CaMgAg (space group Pnma, #62) by r2SCAN → ωp 4.8 eV, root-mean-square Fermi velocity 0.65 ×10⁶ m/s, Allen–Dynes logarithmically averaged phonon energy 13 meV, Allen–Dynes root-mean-square phonon frequency ω2 17 meV, product λ⟨ω²⟩ of electron-phonon coupling strength and mean-square phonon energy 71 meV², phonon energy ħω where cumulative λ(ω) reaches λ/2 15 meV
Ba₂CuWO₆ (space group I4/mmm, #139) by r2SCAN → root-mean-square displacement of barium along the c axis at 298 K 0.089 Å, rms thermal displacement of Ba atoms normal to the c axis at 298 K 0.076 Å, root-mean-square displacement of copper along the c axis at 298 K 0.097 Å, rms thermal displacement of Cu atoms normal to the c axis at 298 K 0.061 Å, root-mean-square displacement of tungsten along the c axis at 298 K 0.062 Å, rms thermal displacement of W atoms normal to the c axis at 298 K 0.057 Å
IrO₂F (space group Cc, #9), absolute temperature 300 K by r2SCAN → 50% thermal conductivity accumulation frequency 71 1/cm, 90% thermal conductivity accumulation frequency 130 1/cm
PbSn₃Te₄ (space group Pm3̄m, #221), hole-type charge carriers by r²SCAN with spin–orbit coupling (remark: The undoped crystal's own electrons and holes change the coefficient by 10 μV/K or more up to 10¹⁹ per cm³ at 300 K, up to 10¹⁹ at 600 K and up to 10²⁰ at 900 K, and the second set's often at heavier doping and lower temperature too. Those values hang on the overlap, and on giving electrons and holes the same relaxation time. r2SCAN can close a real gap. HSE06 gives these bands no gap) → maximum S²σ/τ at 300 K 47 ×10¹⁰ W/(m K² s), maximum S²σ/τ at 600 K 100 ×10¹⁰ W/(m K² s), maximum S²σ/τ at 900 K 140 ×10¹⁰ W/(m K² s)
half-Heusler YNiBi (space group F-43m) by r2SCAN → highest polar LO phonon frequency 192 1/cm
talc (Mg₃Si₄O₁₀(OH)₂) (space group P1̄, #2), absolute temperature 300 K by r²SCAN+rVV10 → 50% thermal conductivity accumulation frequency 131 1/cm, 90% thermal conductivity accumulation frequency 274 1/cm
La₃BeVS₇ (space group P6₃, #173), absolute temperature 300 K by r2SCAN → phonon frequency below which 50% of the heat is carried for a grain size of 100 nm 44 1/cm, phonon frequency below which 90% of the heat is carried for a grain size of 100 nm 176 1/cm
NiN2Se2 (space group C2/m) by r²SCAN with spin–orbit coupling (remark: The undoped crystal's own electrons and holes change the coefficient by 10 μV/K or more up to 10²⁰ per cm³ at 300 K, up to 10²⁰ at 600 K and up to 10²⁰ at 900 K, and the second set's often at heavier doping and lower temperature too. Those values, of which some even have their sign reversed, hang on the gap, and on giving electrons and holes the same relaxation time. r2SCAN usually makes a gap too narrow. HSE06 gives these bands a gap of 0.30 eV) → ni(300 K) 3.6e+19 per cm³, ni(600 K) 1.2e+20 per cm³, ni(900 K) 2.3e+20 per cm³
MgGe₂Se₃ (space group Immm, #71), conduction electrons by r²SCAN with spin–orbit coupling (remark: The undoped crystal's own electrons and holes change the coefficient by 10 μV/K or more up to 10¹⁹ per cm³ at 900 K, and the second set's often at heavier doping and lower temperature too. Those values hang on the gap, and on giving electrons and holes the same relaxation time. r2SCAN usually makes a gap too narrow. HSE06 gives these bands a gap of 0.88 eV) → thermoelectric power at 300 K and a carrier density of 1e+18 cm⁻³ -471 μV K⁻¹, thermoelectric power at 300 K and a carrier density of 1e+19 cm⁻³ -287 μV K⁻¹, thermoelectric power at 300 K and a carrier density of 1e+20 cm⁻³ -145 μV K⁻¹, thermoelectric power at 300 K and a carrier density of 1e+21 cm⁻³ -53 μV K⁻¹
BiRuS (space group P2₁/c, #14), absolute temperature 300 K by r2SCAN → 3rd-order/2nd-order force ratio in percent for thermal displacements with classical statistics 13, percentage contribution of four-phonon processes to the scattering of heat-carrying phonons 2, percentage contribution of tunneling to thermal conductivity 0.00
TmMoO4F (space group P21/c) by r2SCAN → electron Fröhlich parameter αe 6.38, Fröhlich α (holes) 5.30, hole polaron binding energy 314 meV, mean longitudinal optical phonon energy 54 meV
MgB₄ (magnesium tetraboride) (space group Pnma, #62), hole-type charge carriers by PBEsol on HSE06 bands (remark: Along at least one direction, the mobility isn't converged) → transport effective mass along the a axis at 300 K 0.13 m_0, m*_cond ∥ b at T = 300 K 0.68 m_0, inertial (conductivity) effective mass parallel to c at 300 K 0.54 m_0
TlF (thallous fluoride) (space group P4/nmm, #129) by r²SCAN+rVV10 and r²SCAN → electron Fröhlich parameter αe 2.39, Eb (electron polaron) 76 meV, electron polaron mass 0.61 m_0, Fröhlich α (holes) 5.86, mean longitudinal optical phonon energy 31 meV
Mg₂SiO₄ (dimagnesium silicate) (space group P3̄m1, #164), conduction electrons by r²SCAN with spin–orbit coupling → thermoelectric power at 600 K and a carrier density of 1e+18 cm⁻³ -472 μV K⁻¹, thermoelectric power at 600 K and a carrier density of 1e+19 cm⁻³ -278 μV K⁻¹, thermoelectric power at 600 K and a carrier density of 1e+20 cm⁻³ -110 μV K⁻¹
MgHgS₂ (space group Cm, #8) by r2SCAN (remark: signs depend on the cell's orientation) → piezoelectric stress constant (e31) -0.16 C/m2, piezoelectric stress constant (e32) 0.39 C/m2, piezoelectric stress constant (e33) -0.21 C/m2, piezoelectric stress constant (e35) 0.25 C/m2
SrAl₂Se₂S₂ (space group Cccm, #66) by r²SCAN+rVV10 → phonon cut-off frequency ν_max 498 1/cm, mean phonon frequency 219 1/cm, θD (from mean phonon frequency) 420 K, largest phonon band gap 45 1/cm, vibrational energy at 0 K 40.7 meV/atom, isochoric specific heat capacity (298 K) 0.427 J g⁻¹ K⁻¹
MgAgAs-type ErPdSb, absolute temperature 300 K by r2SCAN → 3rd-order/2nd-order force ratio in percent for thermal displacements with classical statistics 16, percentage contribution of four-phonon processes to the scattering of heat-carrying phonons 7, percentage contribution of tunneling to thermal conductivity 1
Nb₂C (niobium subcarbide) (space group P3̄m1, #164) by r2SCAN → vibrational contribution to the free energy at 50 K 62 meV/atom, vibrational contribution to the free energy at 100 K 61 meV/atom, vibrational contribution to the free energy at 200 K 51 meV/atom, vibrational contribution to the free energy at 298 K 34 meV/atom, vibrational contribution to the free energy at 600 K -55 meV/atom, vibrational contribution to the free energy at 1000 K -230 meV/atom
TaSeO₅ (space group P1, #1) by r2SCAN → highest linear electro-optical (Pockels) coefficient 5.10 pm/V, max. electro-optic FOM (n³r) 32.7 pm/V, largest n³r divided by the dielectric constant along the field 2.70 pm/V
BaCaZnSb₂ (space group Cmc2₁, #36), absolute temperature 300 K by r²SCAN+rVV10 → median mean free path of heat-carrying phonons 18 nm, median heat-carrier speed 1.7 km s⁻¹, median phonon scattering time for heat-carrying modes 9.7 ps
SrMgO2 (space group Pnma) by r2SCAN → rms atomic displacement of strontium per Cartesian direction at 0 K 0.039 Å, rms atomic displacement of magnesium per Cartesian direction at 0 K 0.049 Å, rms atomic displacement of oxygen per Cartesian direction at 0 K 0.058 Å
TiSi₂O₆ (space group C2/c, #15), hole-type charge carriers by HSE06 with spin–orbit coupling → thermoelectric power at 600 K and a carrier density of 1e+18 cm⁻³ 746 μV K⁻¹, thermoelectric power at 600 K and a carrier density of 1e+19 cm⁻³ 547 μV K⁻¹, thermoelectric power at 600 K and a carrier density of 1e+20 cm⁻³ 349 μV K⁻¹, thermoelectric power at 600 K and a carrier density of 1e+21 cm⁻³ 157 μV K⁻¹
Ba₂Ca₂P₂Se (space group I4/mmm, #139), conduction electrons by r²SCAN with spin–orbit coupling (remark: The undoped crystal's own electrons and holes change the coefficient by 10 μV/K or more up to 10¹⁹ per cm³ at 900 K, and the second set's often at heavier doping and lower temperature too. Those values hang on the gap, and on giving electrons and holes the same relaxation time. r2SCAN usually makes a gap too narrow. HSE06 gives these bands a gap of 1.00 eV) → thermoelectric power at 300 K and a carrier density of 1e+18 cm⁻³ -394 μV K⁻¹, thermoelectric power at 300 K and a carrier density of 1e+19 cm⁻³ -206 μV K⁻¹, thermoelectric power at 300 K and a carrier density of 1e+20 cm⁻³ -72 μV K⁻¹
Zn₂O(SO₄) (space group C2/m, #12) by r2SCAN (remark: has imaginary modes) → electronic dielectric constant 2.90, n 1.70, birefringence δ 0.068, reflectance in the transparent region below the gap 0.068, electronic part of the polarisability (αel) 9.20 Å³ per formula unit, highest polar LO phonon frequency 1283 1/cm
NaAlSi (space group P4/nmm, #129), conduction electrons by HSE06 with spin–orbit coupling → thermoelectric power at 600 K and a carrier density of 1e+18 cm⁻³ 53 μV K⁻¹, thermoelectric power at 600 K and a carrier density of 1e+19 cm⁻³ 52 μV K⁻¹, thermoelectric power at 600 K and a carrier density of 1e+20 cm⁻³ 43 μV K⁻¹, thermoelectric power at 600 K and a carrier density of 1e+21 cm⁻³ -41 μV K⁻¹
MgFeIrO₆ (space group P3̄1c, #163) by r²SCAN+U → rms atomic displacement of magnesium per Cartesian direction at 298 K 0.074 Å, rms atomic displacement of iron per Cartesian direction at 298 K 0.072 Å, rms atomic displacement of iridium per Cartesian direction at 298 K 0.053 Å, rms atomic displacement of oxygen per Cartesian direction at 298 K 0.074 Å
BaCuAs (space group P6̄m2, #187) by r²SCAN+rVV10 (remark: without LO-TO splitting) → top zone-centre optical mode 186 1/cm
BaAl₂Si₂ (space group I4/mmm, #139), hole-type charge carriers by HSE06 with spin–orbit coupling → thermoelectric power at 300 K and a carrier density of 1e+18 cm⁻³ 4 μV K⁻¹, thermoelectric power at 300 K and a carrier density of 1e+19 cm⁻³ 4 μV K⁻¹, thermoelectric power at 300 K and a carrier density of 1e+20 cm⁻³ 5 μV K⁻¹, thermoelectric power at 300 K and a carrier density of 1e+21 cm⁻³ 3 μV K⁻¹
Ba₄In₂Se₂S₅ (space group P4/mbm, #127), absolute temperature 300 K by r²SCAN+rVV10 → median mean free path of heat-carrying phonons 24 nm, median heat-carrier speed 1.9 km s⁻¹, median phonon scattering time for heat-carrying modes 12 ps
C₅H₄MnN₂O₅ (space group P2₁, #4) by r²SCAN+rVV10 and HSE06 → effective e33 along the optimum direction 0.17 C/m2
half-Heusler CePtBi by r²SCAN+rVV10 → vibrational contribution to the free energy at 50 K 17 meV/atom, vibrational contribution to the free energy at 100 K 9 meV/atom, vibrational contribution to the free energy at 200 K -21 meV/atom, vibrational contribution to the free energy at 298 K -63 meV/atom, vibrational contribution to the free energy at 600 K -237 meV/atom, vibrational contribution to the free energy at 1000 K -527 meV/atom
Ni₂Mn₃O₈ (space group C2/m, #12), absolute temperature 600 K by r²SCAN+U → grain-interior phonon thermal conductivity parallel to a at 100 nm grain size 4.3 W m-1 K-1, single-grain lattice thermal conductivity κl (b axis, 100 nm grain) 9.6 W m-1 K-1, c-axis κph within one 100 nm crystallite 9.1 W m-1 K-1